Calculated properties

We ran TM on Cs2KCu3As2 (R-3m) (remark: doubtful: the cell and its end members may not have kept one structure) and found that its E_mix (ref. K3Cu3As2 and Cs3Cu3As2, both R-3m) is 60.99 meV/atom.